Rb2NbI6 [Fm-3m]
functional: BEEF-vdW
formation energy: -1.14 eV/atom

CsAgO$_2$ [Cmcm]
functional: PBEsol
remark: doubtful
mean electron effective mass: 1.68 m_e